Within r2SCAN molecular dynamics, one impact of a neutral 25 eV Ar atom on Ge(100)-(2×1), with one Cl on each dimer atom (incident along the normal, on a line that passes 0.90 Å from Cl 2.0 Å above the top and 0.65 Å from Ge at the top, slab at 0 K, depths below the host's highest atom, negative above it) (remark: one trajectory, not a mean) is found to have an instantaneous slab kinetic energy (t = 37.5 fs) of 13.68 eV, an instantaneous slab kinetic energy (t = 48.2 fs) of 14.55 eV, an instantaneous slab kinetic energy (t = 70.5 fs) of 11.69 eV, an instantaneous slab kinetic energy (t = 116.8 fs) of 12.39 eV, an instantaneous slab kinetic energy (t = 137.2 fs) of 11.71 eV and an instantaneous slab kinetic energy (t = 179.8 fs) of 7.63 eV.
One impact of a neutral 35 eV Ar atom on (2×1)-O phase on Mo(110), with half a monolayer of O in threefold hollow sites (perpendicular incidence, aimed 0.1 Å off the highest Mo atom, path 1.77 Å from O (1.1 Å above the top) and 1.78 Å from O (1.1 Å above the top), substrate at 0 K, depths from the host's highest atom, positive downward, negative above) was studied in r2SCAN molecular dynamics (remark: one trajectory, not a mean), where its instantaneous slab kinetic energy (t = 128.8 fs) equals 5.55 eV and its instantaneous slab kinetic energy (t = 380.8 fs) equals 6.02 eV.
One impact of a neutral 50 eV Ar atom on pristine Si(100) in the p(2×2) asymmetric-dimer structure (30° from the surface normal, b = 0.69 Å from Si (at the top) and b = 1.27 Å from Si (1.4 Å below top), T_slab = 0 K, depth below the uppermost host atom, negative above) was studied in r2SCAN molecular dynamics (remark: one trajectory, not a mean), where its instantaneous slab kinetic energy (t = 0.8 fs) equals 0.00 eV, its instantaneous slab kinetic energy (t = 5 fs) equals 0.00 eV, its instantaneous slab kinetic energy (t = 9.2 fs) equals 0.01 eV, its instantaneous slab kinetic energy (t = 13.5 fs) equals 0.14 eV, its instantaneous slab kinetic energy (t = 18.1 fs) equals 3.82 eV and its instantaneous slab kinetic energy (t = 19.1 fs) equals 7.30 eV.
One impact of a neutral 50 eV Ar atom on amorphous SiO₂ with 1.4 free OH groups per nm² (incident along the normal, aimed at a point 0.1 Å from the highest Si atom, on a line that passes 1.28 Å from O at the top and 1.96 Å from H 0.1 Å above the top, slab at 0 K, depths below the host's highest atom, negative above it) was studied in r2SCAN molecular dynamics (remark: one trajectory, not a mean; a learned potential made the glass), where its instantaneous slab kinetic energy (t = 0.8 fs) equals 0.00 eV, its instantaneous slab kinetic energy (t = 5 fs) equals 0.00 eV, its instantaneous slab kinetic energy (t = 9.2 fs) equals 0.03 eV, its instantaneous slab kinetic energy (t = 13.6 fs) equals 0.73 eV, its instantaneous slab kinetic energy (t = 18.4 fs) equals 6.30 eV and its instantaneous slab kinetic energy (t = 20.9 fs) equals 13.75 eV.
Within r2SCAN molecular dynamics, one impact of a neutral 25 eV Ar atom on clean Si₀.₅Ge₀.₅(100) with the p(2×2) buckled-dimer reconstruction (incident at 90° to the surface plane, undeflected path 0.80 and 1.81 Å from Ge atoms at the top and 1.5 Å below it, respectively, target temperature 0 K, depth increasing inward from the highest host atom) (remark: one trajectory, not a mean) is found to have an instantaneous slab kinetic energy (t = 520.4 fs) of 5.25 eV.
One impact of a neutral 25 eV Ar atom on rearranged form of amorphous Al2O3 with F (incident along the normal, aimed at a point 0.1 Å from the middle of the widest gap between the top atoms, on a line that passes 0.39 Å from Al 1.4 Å below the top and 1.55 Å from O 0.9 Å below the top, slab at 0 K, depths below the host's highest atom, negative above it) was studied in r2SCAN molecular dynamics (remark: one trajectory, not a mean; a learned potential made the glass), where its instantaneous slab kinetic energy (t = 241.7 fs) equals 8.15 eV.
One impact of a neutral 25 eV Ar atom on (0001) face of ruthenium, initially clean, with 15.9 O per nm² added (incident at 0° to the surface normal, trajectory 0.79 Å from O (height 1.2 Å above the top) and 0.77 Å from a top-level Ru, 0 K slab, depth zero at the host's highest atom and increasing inward) was studied in r2SCAN molecular dynamics (remark: one trajectory, not a mean), where its instantaneous slab kinetic energy (t = 1.2 fs) equals 0.00 eV, its instantaneous slab kinetic energy (t = 7.1 fs) equals 0.00 eV, its instantaneous slab kinetic energy (t = 13 fs) equals 0.04 eV, its instantaneous slab kinetic energy (t = 20.3 fs) equals 1.38 eV, its instantaneous slab kinetic energy (t = 31.1 fs) equals 5.23 eV and its instantaneous slab kinetic energy (t = 34.9 fs) equals 6.80 eV.
Within r2SCAN molecular dynamics, one impact of a neutral 25 eV H atom on bare amorphous InGaZnO₄ (θ = 0°, aim point 0.1 Å from the topmost In atom, impact parameters 1.69 Å to O at the top and 0.10 Å to In at 1.2 Å below the top, T = 0 K, depth positive below the host's topmost atom and negative above) (remark: the pseudopotentials make the closest collision's repulsion too high; one trajectory, not a mean; a learned potential made the glass) is found to have an instantaneous slab kinetic energy (t = 5.4 fs) of 0.80 eV, an instantaneous slab kinetic energy (t = 6.4 fs) of 0.87 eV, an instantaneous slab kinetic energy (t = 7.3 fs) of 0.87 eV, an instantaneous slab kinetic energy (t = 8.2 fs) of 0.85 eV and an instantaneous slab kinetic energy (t = 49.1 fs) of 0.43 eV.
Within r2SCAN molecular dynamics, one impact of a neutral 50 eV Ar atom on uncovered TiN(100) substrate (incident at 75° from the normal, on a line that passes 1.24 Å from N at the top and 1.97 Å from Ti 0.2 Å below the top, slab at 0 K, depths below the host's highest atom, negative above it) (remark: one trajectory, not a mean) is found to have an instantaneous slab kinetic energy (t = 25.9 fs) of 0.00 eV, an instantaneous slab kinetic energy (t = 30.1 fs) of 0.00 eV, an instantaneous slab kinetic energy (t = 59.6 fs) of 0.49 eV, an instantaneous slab kinetic energy (t = 70 fs) of 1.12 eV, an instantaneous slab kinetic energy (t = 86 fs) of 1.99 eV and an instantaneous slab kinetic energy (t = 121.9 fs) of 2.53 eV.
Within r2SCAN molecular dynamics, one impact of a neutral 5 eV Cl atom on fluorinated monoclinic HfO₂(1̄11) surface with 18.3 F atoms per nm² (polar angle 0°, aim 0.1 Å from highest Hf, trajectory clearing F at 1.8 Å above the top by 0.54 Å and Hf at the top by 0.10 Å, T_slab = 0 K, depth origin at the host's highest atom, positive downward) (remark: the total energy wasn't well conserved; one trajectory, not a mean) is found to have an instantaneous slab kinetic energy (t = 609.6 fs) of 1.17 eV.
One impact of a neutral 5 eV F atom on one-layer-thick 2D MoS₂ (normal-incidence trajectory aimed 0.1 Å off the highest Mo, 1.77 Å from one top-layer S and 1.80 Å from another, slab at 0 K, depths from the highest host atom, positive downward) was studied in r2SCAN molecular dynamics (remark: one trajectory, not a mean), where its instantaneous slab kinetic energy (t = 106.8 fs) equals 1.73 eV, its instantaneous slab kinetic energy (t = 251.5 fs) equals 2.16 eV, its instantaneous slab kinetic energy (t = 390.4 fs) equals 2.53 eV, its instantaneous slab kinetic energy (t = 517.7 fs) equals 1.93 eV and its instantaneous slab kinetic energy (t = 661.4 fs) equals 2.48 eV.
One impact of a neutral 25 eV He atom on bare W(100) (incident along the normal, on a line that passes 0.90 Å from W at the top and 1.31 Å from W 1.5 Å below the top, slab at 0 K, depths below the host's highest atom, negative above it) was studied in r2SCAN molecular dynamics (remark: one trajectory, not a mean), where its instantaneous slab kinetic energy (t = 311.8 fs) equals 7.64 eV.